- RaRhP (P2₁3), start: PBEsol: G0W0 from PBEsol lifetime of electrons at 2 eV by G0W0 from PBEsol 9.0 fs, inelastic mean free path of electrons at 2 eV by G0W0 from PBEsol 1.9 nm, lifetime of holes at 2 eV by G0W0 from PBEsol 4.4 fs, inelastic mean free path of holes at 2 eV by G0W0 from PBEsol 0.4 nm, inelastic mean free path of electrons at 5 eV by G0W0 from PBEsol 0.6 nm
- Hf3GaN (Cmcm): r²SCAN formation energy -1.1 eV per atom
- Sr₃Rh₂ (R-3): r²SCAN, from the Fermi surface mean plasma frequency 1.52 eV
- CuGeON (Pmc2₁): Boltzmann equation in the hybrid HSE06 share of the lattice thermal conductivity that is tunnelling between modes at 300 K by the Boltzmann equation in HSE06 0.47 %, ratio of the best direction's lattice thermal conductivity to the worst's at 300 K by the Boltzmann equation in HSE06 1.32, lattice thermal conductivity in its worst direction at 300 K by the Boltzmann equation in HSE06 24.41 W/(m K), mean width of the phonons, as a share of their frequency, at 300 K by the Boltzmann equation in HSE06 0.89 %, mean lattice thermal conductivity in HSE06 at 300 K 28.2 W/(m K)
- AgZnInTe₃ (Cm), temperature: 300, grain: 20: Boltzmann equation in PET-MAD, on a structure that the potential relaxed and DFT didn't mean lattice thermal conductivity in grains of 20 nm at 300 K by the Boltzmann equation in a learned potential 0.887 W/(m K)
- Zn4TeS3 (P-43m), (331) surface: r²SCAN+rVV10 surface energy 0.7 J/m²
- MnCo₃Si₄ (R3): r²SCAN+DMFT at 600 K with a fixed double counting daylight transmittance of a metal's 10 nm film by DMFT 28 %, paramagnet's gap in DMFT's optics 0.0 eV, weight of the conductivity under 0.5 eV by DMFT, as a share of the bands' 89 %, absorption coefficient at 5000 nm by DMFT 18.8 per μm, reflectance at 5000 nm by DMFT 74 %, solar absorptance of a flat surface by DMFT 54.3 %
- SrCd₃O₄ (Imm2): r²SCAN shear modulus 25 GPa, Young's modulus 69 GPa